ordered Ta0.5Nb0.5W (space group No. 225) was studied in HSE06, where its density of states within about 0.2 eV of the Fermi level equals 0.622 states/eV per atom and its mean Fermi velocity equals 7.930 10⁵ m/s.

barium iron oxide (Ba2FeO3) (space group No. 71) was studied in LDA, where its density of states within about 0.4 eV of the Fermi level equals 0.566 states/eV per atom, its spin polarisation near the Fermi level equals -74.68 % and its largest spin moment on one atom equals 2.680 μB.

Within r2SCAN, hexagonal YSi2 (+2.4% uniaxial strain along [1-100]) (remark: without LO-TO splitting) is found to have a highest zone-center phonon frequency of 433 cm-1.

Within HSEsol, stannite Cu2HgSnTe4 (+1.5% shear strain between [110] and [001]) is found to have a calculated smallest direct gap of 0.274 eV.

Mg6Cu2Pd intermetallic (space group No. 164) was studied in MACE-MPA-0 (machine-learned potential), where its shear modulus (Hill average) equals 21.41 GPa, its Young's modulus (Hill average) equals 56.87 GPa, its elastic constant C11 equals 99.28 GPa, its elastic constant C12 equals 44.50 GPa, its elastic constant C13 equals 23.81 GPa and its elastic constant C33 equals 113.4 GPa.

Within PBEsol, InBAl6N8 (space group No. 156) is found to have an elastic constant C13 of 112.2 GPa, an elastic constant C33 of 401.2 GPa, an elastic constant C44 of 84.26 GPa, a Poisson's ratio (Hill average) of 0.358, a Vickers hardness (empirical estimate) of 9.317 GPa and a longitudinal speed of sound in a polycrystal of 8.398 km/s.

Au3Pd intermetallic (space group No. 25) was studied in PBEsol, where its volume equals 16.4 Å³/atom.

Y2Pt3AuAl2 (space group P3m1) was studied in N12-SX, where its density of states within about 0.2 eV of the Fermi level equals 0.457 states/eV per atom.

Ag3CuIn2 intermetallic (space group No. 6) was studied in HSE06, where its volume equals 18.3 Å³/atom.

zirconium zinc silicide (ZrZn2Si) (space group No. 123) was studied in optB88-vdW, where its volume equals 16.1 Å³/atom.

Within PET-OMat-S (machine-learned potential), Sc2AsTe (space group P63/mmc) is found to have a lowest optical phonon at the zone centre (negative if imaginary) of 78.16 cm⁻¹.

indium selenide (InSe) (space group No. 12) (-4.5% uniaxial strain along [001]) was studied in r2SCAN+D3(BJ) (remark: doubtful: it relaxed to a cell whose proportions differ from the given one's by over 8%), where its lowest optical phonon at the zone centre (negative if imaginary) equals 57.99 cm⁻¹.

Within mBJ, HgZn2S2Te (space group No. 156) is found to have a mean electron effective mass of 0.19 m_e.

zirconium cobalt silicide (ZrCoSi2) (space group No. 166) was studied in PBEsol, where its phonon-limited resistivity at 300 K equals 21.2 μΩ cm.

Within r2SCAN-L, Mg2Y3In intermetallic (space group No. 164) is found to have a calculated band gap of 0.00 eV.

ordered AlAs0.8Sb0.2 (space group No. 160) (on the lattice of Ga5As4Sb) was studied in PET-OMAD-S (machine-learned potential), where its lowest optical phonon at the zone centre (negative if imaginary) equals 41.97 cm⁻¹.